First-principles data

Q: What does PBE0-D3(BJ) give for gaseous MoF5?
A: The shortest Mo-F distance (centre to ligand) is 1.789 Å, the longest Mo-F distance (centre to ligand) is 1.863 Å, the intrinsic atomic orbital charge on the central Mo is 2.16 e and the Bader charge on the central Mo is 2.90 e.